Calculated properties

According to r2SCAN+D3(BJ), Sc6YGaO12 (space group R-3) has an average high-frequency dielectric constant of 4.175, an orientationally averaged refractive index in the long-wavelength limit of 2.043 and a Δn (n$_e$ − n$_o$) of -0.009.

According to PET-MAD-S 1.6 (machine-learned potential), ordered BaS$_{0.25}$Se$_{0.75}$ (space group R$\bar{3}$m, rhombohedral) (on the lattice of Pb4SSe3) has a lowest q = 0 optical phonon frequency ν$_{opt}$ (minus sign if imaginary) of 71.68 1/cm.

At the r2SCAN level, chalcopyrite cadmium germanium diphosphide (space group I$\bar{4}$2d, tetragonal) (-1.5% uniaxial strain along [001]) shows a lowest q = 0 optical phonon frequency ν$_{opt}$ (minus sign if imaginary) of 64.28 1/cm.

At the r2SCAN+SOC level, the scandium cobalt iridium boride ScCoIr$_2$B$_2$ (space group Cccm, orthorhombic) (+2% biaxial strain in the (010) plane, other dimensions held) shows a near-Fermi-level density of states (DOS, window half-width ≈ 0.4 eV) of 0.435 states/eV per atom, a strain energy of 16.80 meV atom⁻¹ and a mean in-plane stress (negative in compression) of 10.69 GPa.

At the evGW0@r2SCAN level, the barium hafnium oxide Ba$_3$Hf$_2$O$_7$ (space group I4/mmm, tetragonal) (-1.5% biaxial strain in the (100) plane) shows a calculated minimum direct energy gap of 5.199 eV.

According to PBEsol, CdZnSSe (space group P$\bar{4}$m2, tetragonal) has a lowest q = 0 optical phonon frequency ν$_{opt}$ (minus sign if imaginary) of 42.32 1/cm.

According to PBEsol, the cobalt nickel silicide CoNi$_3$Si$_8$ (space group Pm$\bar{3}$m, cubic) (-2.25% uniaxial strain along [110]) has an electron-phonon coupling constant λ of 0.167 and a mean free path of electrons at 300 K of 25.93 nm.

At the r2SCAN level, Ca2Rh3Ni (space group R-3m) (+1% uniaxial strain along [1-100]) shows a lowest q = 0 optical phonon frequency ν$_{opt}$ (minus sign if imaginary) of 102.4 1/cm.

According to SOGGA, PtSn intermetallic (space group P6$_3$/mmc, hexagonal) (on the lattice of TiSn) (remark: doubtful: it relaxed to a cell whose proportions differ from the given one's by over 8%) has a near-Fermi-level density of states (DOS, window half-width ≈ 0.2 eV) of 0.381 states/eV per atom and a mean Fermi velocity ⟨v$_F$⟩ of 8.966 10⁵ m/s.

According to PBE0, LuBiO3 (space group R-3) has a calculated minimum direct energy gap of 4.378 eV.

According to HSE06, TiO (space group P-6m2) has a calculated electronic band gap of 0.0 eV.

According to HISS+SOC, MgHg2ZnSe4 (space group R3m) (+2.4% uniaxial strain along [0001]) has a calculated minimum direct energy gap of 1.111 eV, a strain energy of 3.547 meV atom⁻¹ and a σ (uniaxial, tension positive) of 1.822 GPa.

At the HSE06 level, W2GaSi3 (space group P4mm) shows a near-Fermi-level density of states (DOS, window half-width ≈ 0.2 eV) of 0.262 states/eV per atom.

At the TASK level, InBr$_2$I (space group C2/m, monoclinic) shows a calculated electronic band gap of 2.1 eV.

According to N12, the lead mercury tin sulfide PbHgSnS$_3$ (space group P3m1, trigonal) has an enthalpy of formation of -0.2 eV/atom.

According to WC, MnWV$_4$ intermetallic (space group I$\bar{4}$m2, tetragonal) (remark: doubtful: it includes the strain energy of another functional's geometry) has a WV$_2$–MnV$_2$ mixing energy (Fd$\bar{3}$m endmembers as reference) of 41.86 meV atom⁻¹.